[HSE06 on r2SCAN geometries] low-density amorphous InGaZnO4 (5.53 g/cm³), O atom (neighbours Ga at 1.84 Å (which has 3 O), Zn at 1.95 Å (4 O), In at 2.16 Å (6 O); 3.06 Å from the defect) at an O vacancy (charge 0; the missing O was bonded to 1 In, 2 Ga and 1 Zn; nearest metals Ga at 1.7 Å, Zn at 1.8 Å, In at 2.4 Å, Ga at 2.5 Å and Ga at 3.4 Å) (remark: such values missed their lab check; a learned potential made the glass): ¹⁷O QCC (C_Q) = 4.50 MHz, quadrupole asymmetry parameter η = 0.75